formula; space group; system; method; remark; highest zone-center phonon frequency [cm-1]
Pb2SiGe3; P3m1, trigonal; -; optB88-vdW; without LO-TO splitting; 282
Ba2LaRuO6; P-1, triclinic; -; SevenNet-l3i5+D3(BJ) (machine-learned potential); "not the ground state; without LO-TO splitting"; 706
K2PbSb2; Ibam, orthorhombic; -; HSE06; without LO-TO splitting; 156
LaScCu2; P4/mmm, tetragonal; -; PET-OMat-S (machine-learned potential); without LO-TO splitting; 187
LaNiGe2Sn; I4mm, tetragonal; at the lattice parameters of LaPtGe2Sn; HSE06; without LO-TO splitting; 196
PtZn2Ge; P63/mmc; -; PBEsol; without LO-TO splitting; 218
ZrVSn; P4/nmm, tetragonal; -; PBEsol; without LO-TO splitting; 298
Ga8PAs7; R3m; -; r2SCAN; without LO-TO splitting; 367
Au3Cu5; Cmmm, orthorhombic; ε_biax = +2.4% in the (001) plane, all other strains zero; PBEsol; without LO-TO splitting; 187
Ca2MgPd2; Immm, orthorhombic; ε_biax = +2.4% in the (001) plane, all other strains zero; PET-OMAD-S (machine-learned potential); without LO-TO splitting; 254
CrCuTe4; P2/m, monoclinic; -1.5% biaxial strain parallel to (100); PBEsol; without LO-TO splitting; 255
RbNaS; F-43m, cubic; -; r2SCAN; without LO-TO splitting; 171
TiRuO3; R-3; -; r2SCAN; without LO-TO splitting; 620
NaIn2BiI6; R3, rhombohedral; -; r2SCAN; without LO-TO splitting; 128
Al6P5As; P3m1, trigonal; at p = 1 GPa; PBEsol; without LO-TO splitting; 478
PtPbF6; R-3, rhombohedral; at the lattice parameters of NiPbF6; r2SCAN; without LO-TO splitting; 626